Computed values

With HSE06 ΔSCF on r2SCAN+rVV10 geometries, we obtain for a surface In atom (bonded to 5 O, and to N of the adsorbate; 1.6 Å below the adsorbate-free surface's top heavy atom) beside reacted Hf(NMe2)4 (turned into C8H25HfN4 (with H from the slab, on In and O)) on hydroxylated (111) surface of bixbyite-type In2O3 with a bridging OH coverage of 3.4 nm⁻² (θ = 0.56 nm⁻²) (remark: its lab check passed, but had no case like this; other products may be lower) an In 3d5/2 core-level shift with respect to the substrate line of 0.23 eV.
Calculations on gaseous IrF4 (name: iridium tetrafluoride) with G0W0@ωB97X-D3(BJ)//ωB97X-D3(BJ) (remark: not checked against measurements) yield a binding energy of occupied level 19, counted from the highest, with levels of like energy grouped of 37.9 eV.